Simulation summary

We ran rev-vdW-DF2//r²SCAN+rVV10 on H-passivated Ge(111) (one H per top Ge atom) in which 4.8 H/nm² have been swapped for Cl (1.25 nm² surface cell) (remark: r2SCAN+rVV10 missed its lab check on level shifts) and found that its shift of the vacuum level from the unmodified surface (against the potential deep in the slab) is 1.29 eV.